DFT results

Crystal	Case	Theory	Remark	Harmonic band position after H → D exchange [1/cm]
β-Si3N4(0001) functionalized with NH2 at 6.0/nm² and NH at 6.0/nm²	band of the rock of NH2 bonded to Si (the lower in wavenumber of 2 such; one mode per cell) at the reacting site after the step N-MoF5* + NH3 → N-MoF4(NH2)* + HF (earlier: MoF6 binds at N-H and loses F as HF; one surface proton had also moved), supercell cross-section 1.5 nm²	r2SCAN+rVV10	such values missed their lab check in r2SCAN+rVV10; the product may have lower forms	676